Computed values

[hybrid DFT (HSE06)] HZO (No. 7), substitutional Mn impurity at the Hf site (MnHf), polar orthorhombic phase, Hf and Zr in alternate (001) planes, charge 0, spin 3/2, about C1 symmetry, nucleus: Zr with 7 O at 2.03 to 2.31 Å, 3.38 Å from the atom with the most spin (remark: not checked against measurements): e²qQ/h (⁹¹Zr) = -26.6 MHz, asymmetry parameter η = 0.77
[hybrid DFT (HSE06)] alpha-quartz silica (No. 154), complex formed by a substitutional S impurity at the O site and a substitutional P impurity at the Si site (SO–PSi), charge 0, spin 1/2, about C1 symmetry, nucleus: O with 1 P at 1.59 Å and 1 Si at 1.64 Å, 1.59 Å from the atom with the most spin (remark: this charge is never the stable one): p contribution to the site's PAW-sphere spin magnetisation = 0.007 electrons
[RPBE//rev-vdW-DF2] reaction Ru(cymene)(chd)* + O* → Ru(cymene)* + cyclo[CH(O)CH2CH2CHCHCH]* on Ru(10-11), chd: 1,3-cyclohexadiene, cymene: p-cymene (remark: the path may rise further; a much lower path may exist; only an estimate, as no saddle converged): energy barrier measured from the isolated adsorbed reactants = 1.31 eV
[DFT-PBEsol] Mo(110), with half a layer of O in threefold hollows (2×1), band of the rock of CH3 bonded to N (the 2nd highest in wavenumber of 4 such; one mode per cell) at the reacting site after the step SiMe3(NMe2) → SiMe3* + NMe2*, 1.1 nm² cell (remark: not checked against measurements; the product may have lower forms): IR intensity per cell with the field normal to the surface = 0.9 km/mol
[r2SCAN with a full core hole] underdense amorphous InGaZnO₄ of density 5.53 g/cm³, O atom (neighbours Ga at 1.84 Å (which has 4 O), Zn at 1.89 Å (4 O), Zn at 1.95 Å (4 O)), defect-free, quenched sample 8, 1 eV broadening, energy scale calibrated to ZnO's measured peak (remark: not checked against measurements; a learned potential made the glass): absolute height of the 1st of 2 peaks in the oxygen K-edge absorption spectrum = 1.31 Mb, oxygen K-edge photoabsorption cross section at peak 2 of 2 = 0.40 Mb
[DFT (r2SCAN)] amorphous In-Ga-Zn oxide (In:Ga:Zn = 1:1:4), Zn atom (bonded to 4 O; 3.92 Å from the defect) at an O vacancy (charge +2; the missing O was bonded to 1 Ga and 3 Zn; nearest metals Ga at 1.8 Å, Zn at 2.0 Å, Zn at 2.3 Å, Zn at 2.5 Å and Ga at 2.9 Å) (remark: such values missed their lab check; a learned potential made the glass; the sign means little, as η is near 1): nuclear quadrupole coupling constant C_Q of ⁶⁷Zn = -10.8 MHz, electric field gradient asymmetry parameter = 0.94
[r2SCAN ΔSCF] tetragonal strontium titanate (No. 140), substitutional Au impurity at the Ti site (AuTi), charge +1, atom: O with 1 Au at 1.98 Å, 1 Ti at 2.01 Å and 4 Sr at 2.58 to 3.00 Å, 2.0 Å from the defect (remark: such values missed their lab check): ΔEB(O 1s) relative to the same site in the perfect lattice = 0.56 eV, O 1s BE shift referenced to the mean over O sites in the pristine host = 0.55 eV, initial-state term of ΔEB(O 1s) (defective minus perfect crystal, same site) = 0.74 eV, final-state contribution to the O 1s core-level shift relative to the same site in the perfect crystal = -0.18 eV
[RPBE//rev-vdW-DF2] HI(ads) → H(ads) + I(ads) on Rh(111) at 11.9 nm⁻² F precoverage, 1.01 nm² cell (remark: any barrier to entering the layer is left out; no saddle, as the path falls straight to the products): Ea,app along the proposed path (gas-phase reactant as reference) = 0.65 eV
[r2SCAN+rVV10] tetragonal (P42/nmc) Hf₀.₅Zr₀.₅O₂:Sc,H with Sc at a cation-site fraction of 6.25% and H at an anion-site fraction of 3.12%, stress-free, one quasi-random Hf15Zr15Sc2O62H2 cell: mean Z* of Sc = 3.97 e, mean Z* of Hf = 5.30 e, mean Z* of Zr = 5.36 e, mean Z* of O = -2.68 e, mean Z* of H = -0.94 e
[HSE06//r2SCAN+rVV10] rearranged hydroxylated (OH-terminated) hexagonal La₂O₃(0001) surface at an adsorbed HF coverage of 5.0 nm⁻², 1.20 nm² cell (remark: a rebuilt layer, which a real surface needn't reach): E_CBM − E_vac for the slab's top half = -1.18 eV
[rev-vdW-DF2 with HSE06 band edges] AlIn₃As₄ (No. 215), substitutional Pt impurity at the Al site (PtAl), an ordered alloy, with the pure elements as reservoirs (remark: a lower state may be missing; not checked against measurements): E_form (EF at midgap) = 2.23 eV, stable charge state q at midgap EF = 1 e
[r2SCAN+rVV10] amorphous AlOF, ligand transfer F* + HI → I* + HF, which hands I to a top Al atom (originally bonded to 4 F and 2 O), 1.39 nm² cell (remark: not checked against measurements; one site of one small amorphous model; the starting site has a lower form): initial-state adsorption energy E_ads (negative values indicate binding) = -0.70 eV, energy change of reaction, separated reactants to products after desorption = 0.52 eV, energy of reaction from the isolated reactants to the adsorbed products, without desorption = 0.32 eV, E_des of the gaseous product = 0.20 eV
[HSE06 + transition-state theory with a kT/h prefactor] As dangling bond (backed by one Al, one Ga and one In) near the interface of Al₂O₃ on As-terminated In₀.₅Ga₀.₅As(001), 1.0 Å into the In0.5Ga0.5As from interface 2, the lower As-terminated (001) face of In0.5Ga0.5As against Al2O3, total charge 0, reaction: As-H + NH3 → As-NH2 + H2 (remark: one path at one site in one model; an end point may not be fully relaxed; more than one step, with one saddle converged; not checked against measurements): log10 of the ZPE-corrected forward rate constant in s⁻¹ at 125 °C = -14.5, log10 of the ZPE-corrected forward rate constant in s⁻¹ at 400 °C = -3.1
[PBEsol on r2SCAN geometries] Nb atom occupying an Ru site in amorphous Ru₄₆W₂₈N₂₆, mean over sites (remark: not checked against measurements; a learned potential made the glass; only 1 site gave a value; sites were chosen for an easy hop of the host's atom): solute–vacancy binding energy for an adjacent Ru vacancy (positive = attraction) = 0.35 eV, vacancy-hop activation energy relative to Ru self-diffusion (migration barrier difference minus binding energy) = -1.24 eV
[ωB97M-V/SMD//B3LYP-D4] aqueous etching of the Hf-O bond in a Hf(OH)₃-OTi(OH)₃ cluster modelling doped or mixed HfO₂ by HF assisted by H₃O⁺, 3 further explicit waters, etchant at 1 mol/L, its parts already together, an alternative to the lowest path found, a path on which the metal first binds the new group (remark: this method missed its lab check; the metal has fewer neighbors than in many solids, so may react far more easily than its film; the metal may hold too few waters; ωB97M-V's barriers on metals are below measured ones; forms with a further bridge, which can be much lower, were left out): activation free energy at 25 °C (largest rise from the reactants or any earlier minimum) = 74.2 kJ mol⁻¹
[r2SCAN+rVV10//rev-vdW-DF2] decomposition of Ni(CH₂CHCH₂)₂* to Ni(CH₂CHCH₂)(CH₂CHCH)* + H* over silicon-terminated NiSi₂(111) with preadsorbed nickel (15.6 atoms/nm²), 1.15 nm² cell (remark: the same calculation in rev-vdW-DF2 missed its lab check on clean surfaces' barriers; an adsorbed state may be short-lived; the barrier may be too low, as DFT didn't follow the whole path): reaction barrier measured from the adsorbed reactant = 0.48 eV
[r2SCAN on r2SCAN+rVV10 geometries] Hf-doped 2H-MoSe₂ (P63/mmc) with 4.17% of Mo sites substituted (6.7×10²⁰ cm⁻³), bulk layered crystal, periodic array of neutral dopants, at the undoped r2SCAN+rVV10 lattice, no spin-orbit coupling (remark: the same calculation in HSE06 missed its lab check): c-axis optical effective mass of the pure host with the Fermi level rigidly shifted to give the same hole density = 1.34 mₑ, optical mass for E ⊥ c in the rigid-band model of the undoped crystal at matched hole density = 0.893 mₑ
[rev-vdW-DF2] bare monoclinic HfO₂ (1̄11) slab, band of the Mo-Cl stretch of Cl bonded to Mo (one mode per cell) at the reacting site after the step MoCl5 → MoCl4* + Cl*, 1.3 nm² cell (remark: such values missed their lab check in r2SCAN+rVV10; the product may have lower forms): ν̃_harm = 411 cm^-1
[DFT (r2SCAN)] platinum dialuminide (No. 225), C at an interstitial site (Cᵢ), most stable site, C takes a site of Pt and pushes that atom out, C next to 5 Al, host Pt displaced off the lattice sites, C taken from diamond (remark: not checked against measurements; the lowest interstitial has a host atom off its site, which may take a high barrier to reach; in the undisturbed crystal it would dissolve less, bind to vacancies more strongly and perhaps move faster): dissolution energy neglecting zero-point vibrations = 2.24 eV
[PBEsol on HSE06 geometries] gallium arsenide, complex formed by antisite Ga on the As sublattice and antisite As on the Ga sublattice (GaAs–AsGa), charge -1, spin 1/2, about C3v symmetry, nucleus: Ga with 4 As at 2.44 to 2.46 Å, 2.46 Å from the atom with the most spin, mean of 6 alike (remark: this charge is never the stable one; rough, as it's sensitive to the k-mesh; the isotropic part lacks core polarization): Fermi contact term for ⁶⁹Ga = 46.8 MHz, dipolar hyperfine coupling T(⁶⁹Ga) (A∥ = A_iso + 2T) = 2.28 MHz
[DD-RSH-CAM] Al2SbAs (P-4m2), C on As's site, an ordered alloy (remark: this method missed its lab check): maximum stable charge state, q_max = 0.00 e, lowest stable net charge = -1 e
[DFT-PBEsol] nickel monosilicide (No. 62), Ti randomly substituted for Ni, 6.2 per 100 lattice sites, or 12% of the Ni sites (remark: a cell changed shape, which a film might not allow): root mean square deviation (RMSD) of atomic positions from the lattice sites = 0.18 angstrom, largest principal lattice strain in any cell vs. the perfect crystal at the same volume (±2 points) = 4.4 %
[HSE06 ΔSCF on r2SCAN+rVV10 geometries] clean monoclinic ZrO₂(1̄11) slab, Si atom (in C2H6ClSi; bonded to 2 C and Cl, and to O of the surface) of reacted SiMe2Cl2 (split into C2H6ClSi (on O and Zr) and Cl (on Zr)), coverage 0.75 per nm² (remark: not checked against measurements; other products may be lower): core-level Si 2p3/2 binding-energy shift (relative to Si bonded to 2 C and 2 Cl in gaseous SiMe2Cl2) = -1.04 eV
[RPBE//r2SCAN+rVV10] GaF₃(011̄2) at its fivefold site, reaction Ga* + F* + Hacnac(g) → Ga(acnac)* + HF(g) (acnac = 4-iminopent-2-en-2-olate) at a top Ga atom (originally bonded to 5 F), 2.01 nm² cell (remark: not checked against measurements): energy change on ligand uptake = -0.25 eV